Task: estimate the r2SCAN+rVV10 result for an O atom (in C7H12HfNO; bonded to H and Hf, and to Ta of the surface) of the adsorbed product of the step O-Hf(C5H5)(NMe2)2* + H2O → O-Hf(C5H5)(NMe2)(OH)* + HNMe2 (earlier: HfCp(NMe2)3 binds at O-H and loses NMe2 as HNMe2) on amorphous Ta2O5 with 4.7 OH per nm² (coverage 0.79 per nm²) (remark: one small patch, and a learned potential made the glass; the surface is metastable, as it has a lower form; the product may have lower forms).
Answer: length of the O–H bond 0.96 Å, length of the O–Hf bond 2.08 Å, d(O–Ta_surf) 2.21 Å and height z (z = 0 at the top heavy atom of the adsorbate-free surface) -1.5 Å